First-principles data

r2SCAN run on orthorhombic Mn2CrS3 [Ibam, orthorhombic], (100)-oriented surface finished: ionisation energy = 5.32 eV